Computed values

Be4Li2NaKSb4 (space group No. 12) was studied in DFT (PBEsol), where its m_e* equals 0.52 m_0.

Pt3Rh (space group Pm-3m) was studied in DFT (PBEsol), where its E_form equals 0.0 eV per atom.

Within hybrid DFT (HSE06), ordered Al0.25In0.75P (space group No. 8) (remark: doubtful: it includes the strain energy of another functional's geometry) is found to have a mixing enthalpy with respect to P63mc InP and P63mc AlP of 16.40 meV atom⁻¹.

Within r²SCAN+D3(BJ), LaBrI2 (space group No. 63) (+3% biaxial strain in the (010) plane, other dimensions held) is found to have a lowest optical-branch frequency at the BZ center (negative for an imaginary mode) of 44.44 cm-1.

SnAgY2 (space group No. 225) was studied in HSEsol, where its electronic density of states near the Fermi level (within about 0.2 eV) equals 0.597 states/eV per atom and its mean magnitude of the group velocity on the Fermi surface equals 3.708 10⁵ m/s.

SnFeNbLi (space group No. 216) was studied in DFT (PBEsol), where its calculated band gap E_g equals 0.6 eV.

Within DFT (r2SCAN), FeCaS2O8 (space group No. 12) (remark: without LO-TO splitting) is found to have a highest phonon wavenumber at q = 0 (without LO–TO splitting) of 1228 cm-1.

AlPdBaSi2 (space group No. 119) (on the lattice of CaPdAlSi2) was studied in r²SCAN+rVV10, where its calculated band gap E_g equals 0.0 eV.

VCl2 (space group C2/m) (+4.5% shear strain between [010] and [001]) was studied in HSE06+D3(BJ), where its calculated band gap E_g equals 4.1 eV.

TiO2 (titanium(IV) oxide) (space group No. 33) (+2% uniaxial strain along [010]) was studied in LDA+U, where its strain energy per atom equals 0.939 meV atom⁻¹ and its uniaxial stress σ (positive in tension) equals 0.631 GPa.

PbHgS2 (space group No. 115) (at 0.5 GPa) was studied in hybrid DFT (HSE06), where its calculated minimum direct band gap equals 1.645 eV.

Within vdW-DF2, Mg3Rh2Cu (space group P4/mmm) is found to have a lowest optical-branch frequency at the BZ center (negative for an imaginary mode) of 88.88 cm-1.

CuTaTi (space group No. 129) (at 6 GPa) was studied in vdW-DF-cx, where its electronic density of states near the Fermi level (within about 0.2 eV) equals 0.877 states/eV per atom.

AuB4 (space group No. 166) was studied in TM, where its volume equals 9 A^3/atom.

LuNaO2 (space group No. 194) was studied in BEEF-vdW, where its calculated band gap E_g equals 3.6 eV.

Within DFT (r2SCAN), GaNbO4 (gallium orthoniobate) (space group No. 12) (+1.5% biaxial strain in the (001) plane) is found to have a calculated minimum direct band gap of 4.204 eV.

Within MACE-MPA-0 (machine-learned potential), MoTiHf2N4 (space group No. 10) is found to have a volume of 11 A^3/atom.

Within hybrid DFT (HSE06), Ag5Ca (space group No. 216) (remark: without LO-TO splitting) is found to have a highest phonon wavenumber at q = 0 (without LO–TO splitting) of 223 cm-1.

TiSiO4 (titanium orthosilicate) (space group No. 216) (-1.5% biaxial strain in the (001) plane) was studied in rigid-ion Morse (force field), where its strain energy per atom equals 2.571 meV atom⁻¹ and its average in-plane stress (tensile positive) equals -1.385 GPa.

Ca2Zn3Si (space group R-3m) was studied in hybrid DFT (HSE06), where its E_form equals -0.2 eV per atom.

Within TM, AlScY2S6 (space group No. 146) is found to have a volume of 22 A^3/atom.

Zn3CdSe3Te (space group No. 160) was studied in r²SCANh, where its calculated minimum direct band gap equals 1.574 eV.

Ga2Ag2Pt3Pd (space group No. 107) was studied in r²SCAN+SOC, where its electronic density of states near the Fermi level (within about 0.4 eV) equals 0.252 states/eV per atom and its mixing enthalpy with respect to P4/mmm Pt2AgGa and P4/mmm Pd2AgGa equals -4.734 meV atom⁻¹.

Bi4YLa3 (space group No. 65) (+4.5% shear strain between [100] and [001]) was studied in PET-OMat-S (machine-learned potential), where its lowest optical-branch frequency at the BZ center (negative for an imaginary mode) equals 43.53 cm-1.